Simulation summary

With HSE06+D3, we obtain for C₆H₄N₂O in P2₁/c (at p = 0.5 GPa) a calculated E_g^dir of 3.530 eV. With DD-r²SCANH, we obtain for zirconium germanate in Cm (using the TiGeO₄ cell parameters) a calculated E_g^dir of 6.790 eV. With r²SCAN+SOC, we obtain for SnI₃F in Pnma (at p = 4.5 GPa) a calculated E_g^dir of 0.327 eV. Calculations on Hf2Sn3S2Se8 in P3m1 (+1.5% biaxial strain in the (0001) plane) with MVS yield a calculated E_g^dir of 1.810 eV.